Task: estimate the DFT-HSE06 result for ScTaN2O (P4mm) (at 10 gigapascals).
Answer: calculated minimum direct band gap 2.312 eV, elastic stiffness constant C11 311.1 GPa, elastic stiffness constant C12 112.6 GPa, elastic stiffness constant C13 129.6 GPa, elastic stiffness constant C33 124.5 GPa and elastic stiffness constant C44 -45.25 GPa